DFT results

With rev-vdW-DF2, we obtain for Ru(dmbd)(CO)3 adsorbed on Ru(10-11) (dmbd: 2,3-dimethylbutadiene) (remark: some starts fell apart, so it may be short-lived) a zero-point energy change on adsorption of -0.12 eV, a net Bader charge on the adsorbate of -1.19 e, a work function change on adsorption (one adsorbate per 1.59 nm²) of -0.48 eV and a highest harmonic wavenumber of the adsorbate of 3106 cm-1.
With HSE06, we obtain for rhodium at an interstitial site in corundum (alumina) (spin state with total moment 1 μB for defect charge +2 and 2 μB for defect charge +1) a mass-weighted displacement ΔQ between the charge states (+2/+1) of 1.48 amu^½ Å and a largest displacement of an atom between the charge states (+2/+1) of 0.13 Å.
With HSE06, we obtain for substitutional chlorine on the oxygen site in tungsten trioxide (WO3) in P2_1/c, monoclinic (site 4e (2 × W, mean bond length 1.97 Å)) (remark: a further charge may be stable; this method missed its lab check) a highest stable charge of 1 e and a lowest stable charge of 0.00 e.
Calculations on a free-standing (011) film of 8 cation layers cut from polar orthorhombic (Pca21) HfO2 (polar axis c, at +3% biaxial strain, with 1 × (OH⁻ added on the positive face and H⁺ added on the negative face) per 39 Å² cell) with r²SCAN+rVV10 (remark: not checked against measurements) yield a change from the bulk in the spacing between cation layers 1 and 2 (counted from the polarization's positive face) of -23.9 %, a change from the bulk in the spacing between cation layers 2 and 3 (counted from the polarization's positive face) of 12.1 %, a change from the bulk in the spacing between cation layers 3 and 4 (counted from the polarization's positive face) of -4.3 %, a change from the bulk in the spacing between cation layers 4 and 5 (counted from the polarization's positive face) of 3.9 %, a change from the bulk in the spacing between cation layers 5 and 6 (counted from the polarization's positive face) of -4.0 % and a change from the bulk in the spacing between cation layers 6 and 7 (counted from the polarization's positive face) of 7.1 %.
With r²SCAN, we obtain for an O atom (bonded to 2 In and 2 Zn; 3.32 Å from the defect) at an O vacancy (charge 0; the missing O was bonded to 2 In and 1 Zn; nearest metals In at 1.6 Å, In at 1.7 Å, Zn at 2.2 Å, Ga at 3.2 Å and Zn at 3.3 Å) in amorphous InGaZnO4 with a low mass density of 5.24 g cm⁻³ (remark: such values missed their lab check; a learned potential made the glass) a quadrupole coupling C_Q of ¹⁷O of -3.59 MHz and a field-gradient asymmetry η of 0.78.
With LAK on r²SCAN geometries, we obtain for a Ga atom (bonded to 4 O; 3.33 Å from the defect) (the lower in coupling of 2 such) at an O vacancy (charge +2; the missing O was bonded to 3 Ga; nearest metals Ga at 2.0 Å, Ga at 2.1 Å, Ga at 2.5 Å, In at 3.0 Å and Ga at 3.3 Å) in indium gallium oxide (amorphous, 1 In per 5 Ga) (remark: such values missed their lab check; a learned potential made the glass; the sign means little, as η is near 1) a quadrupole coupling C_Q of ⁷¹Ga of -18.0 MHz.
With r²SCAN+rVV10, we obtain for the reaction O-H* + MoOF4 → O-MoOF3* + HF at a full inhibitor layer of acetic acid (bound by AcOH + OH* → C2H3O2* + H2O; 3.4 per nm²), less one molecule per cell, on amorphous SiO2 surface bearing 4.1 OH groups per nm² (supercell area of 1.45 nm²) (remark: not checked against measurements; one patch of a glass that a learned potential made; the slab has a lower form) a transition-state energy (relative to the separated reactants) of 0.04 eV, an activation barrier (from the adsorbed state) of 1.13 eV, a shift of the transition-state energy by the inhibitor (inhibited less uninhibited surface, each at its best site) of 0.63 eV, a reaction energy (from the separated reactants to the adsorbed products) of -0.80 eV and a reaction energy (from the separated reactants to the separated products) of 0.00 eV.
With RPBE-D3(0) on r²SCAN+rVV10 geometries, we obtain for one He atom on free-standing graphene with a six-atom hole (one ring) (in its physisorption well) a size of the largest atomic moment that opposes the main one (in its PAW sphere) of 0.52 μB and a size of the largest atomic moment (in its PAW sphere) of 0.52 μB.